First-principles data

[optB88-vdW//rev-vdW-DF2] *RhCl(CO)2 → *Rh(CO)2 + *Cl on Rh(211) predosed with chlorine to 5.6 atoms nm⁻², slab cell with a surface area of 1.07 nm² (remark: the same calculation in rev-vdW-DF2 missed its lab check on clean surfaces' barriers; the layer rearranges into a higher form than its reference, and a lower one may exist; no saddle, and the path may rise further): barrier along the proposed path, relative to the adsorbed reactant = 0.28 eV
[r2SCAN+rVV10//rev-vdW-DF2] Ru(dmbd)(CO)3* → Ru(CO)3* + dmbd* on Ru(0001) with 3.8 CO nm⁻² preadsorbed, 1.59 nm² cell, dmbd: 2,3-dimethylbutadiene (remark: the same calculation in rev-vdW-DF2 missed its lab check on clean surfaces' barriers; a ligand is bound by another atom than usual; an adsorbed state may be short-lived; the barrier may be far too high, as the top wasn't joined to the reactant; no saddle, as the path falls straight to the products): barrier along the proposed path, relative to the adsorbed reactant = 0.78 eV
[r2SCAN+rVV10//rev-vdW-DF2] reaction Al(C2H5)2(dmap)* → Al(C2H5)2* + dmap* on Al-terminated θ-CuAl2(001), dmap: 1-dimethylamino-2-propoxide (remark: the same calculation in rev-vdW-DF2 missed its lab check; no saddle, and the path may rise further): barrier along the proposed path, relative to the adsorbed reactant = 0.83 eV, maximum energy along the proposed reaction path, relative to the gas-phase reactant = -1.10 eV
[RPBE//rev-vdW-DF2] Al–EtCp bond-breaking step Al(CH3CH(CH2)CH3)2(EtCp)* → Al(CH3CH(CH2)CH3)2* + EtCp* on Al/Ir-terminated IrAl(110) (remark: an adsorbate's ring lies on the surface, and has nearly left its metal; no saddle was found on the path): barrier along the proposed path, relative to the adsorbed reactant = 0.10 eV
[rev-vdW-DF2] SiClI* → SiCl* + I* on the Mo/Si-terminated (110) surface of tetragonal MoSi2 (remark: this method missed its lab check; no saddle, as the path falls straight to the products): barrier along the proposed path, relative to the adsorbed reactant = 0.14 eV
[RPBE//rev-vdW-DF2] fragmentation of adsorbed AlH2(CH3) into AlH2 and CH3 adspecies on Al-terminated NiAl(100) (remark: no saddle was found on the path): barrier along the proposed path, relative to the adsorbed reactant = 0.77 eV, maximum energy along the proposed reaction path, relative to the gas-phase reactant = -1.52 eV
[r2SCAN+rVV10//rev-vdW-DF2] the reaction Al(CH3)2Cl* → Al(CH3)Cl* + CH3* on Al-terminated Al3Ta(110) precovered with 8.6 Cl per nm², 1.4 nm² cell (remark: the same calculation in rev-vdW-DF2 missed its lab check on clean surfaces' barriers; the surface itself rearranges; an adsorbed state may be short-lived; the layer has a lower arrangement that the search missed; may include a further rebuilding of the surface; no saddle, and the path may rise further; the reactant is unbound in this method, so this means little): barrier along the proposed path, relative to the adsorbed reactant = 0.09 eV
[optB88-vdW//rev-vdW-DF2] Si3H8* → SiH3SiH2SiH2* + H* on NiSi(111), Ni/Si termination, 1.9 OCH(CH3)CH2NMe2 per nm² precoverage, 1.54 nm² cell, dmap: 1-dimethylamino-2-propoxide (remark: the same calculation in rev-vdW-DF2 missed its lab check on clean surfaces' barriers; an adsorbed state may be short-lived; it may split as it lands; the layer has a lower arrangement that the search missed; getting through the layer probably has a higher barrier; no saddle, as the path falls straight to the products): barrier along the proposed path, relative to the adsorbed reactant = 0.47 eV